Simulation summary

- ZrAl3 [#139], randomly located aluminum vacancy defects (V_Al), Strukturbericht D023, 5.8 defects/100 lattice sites = 8% of Al sites: DFT (PBEsol) typical spacing from one zirconium atom to the closest other zirconium atom 3.96 Å, typical interatomic distance from zirconium to the closest aluminum atom 2.80 Å, typical spacing from one aluminum atom to the closest other aluminum atom 2.81 Å